{"formula": "tetragonal Ga4Ir5Sc", "sg": "P4/mmm, tetragonal", "xc": "DFT-r2SCAN", "elastic stiffness C11 [GPa]": 378, "elastic stiffness C12 [GPa]": 126, "elastic stiffness C13 [GPa]": 181, "elastic stiffness C33 [GPa]": 320, "elastic stiffness C44 [GPa]": 81.5, "elastic stiffness C66 [GPa]": 87.8}
{"formula": "triclinic SnZnCu2Se3S", "sg": "P1, triclinic", "xc": "DFT-r2SCAN", "elastic stiffness C44 [GPa]": 39.7, "elastic stiffness C55 [GPa]": 39.1, "elastic stiffness C66 [GPa]": 39.1, "elastic stiffness C14 [GPa]": 0.0, "elastic stiffness C15 [GPa]": 0.6, "elastic stiffness C16 [GPa]": -0.2}